DFT results

Calculations on Zn₂MgTeO₆ (R3, no. 146) with HSE06 yield a theoretical minimum direct band gap of 3.85 eV.
Calculations on Ga₂Zn₃Ca (P6/mmm, no. 191) with r²SCAN yield an E_form of -0.23 eV atom⁻¹.
With r²SCAN, we obtain for AlScLi₄ (P4/nmm, no. 129) a magnetic moment per atom of 0.00 μ_B/atom.
Calculations on LaPSe (P21/m) with r²SCAN yield an E_form of -1.78 eV atom⁻¹.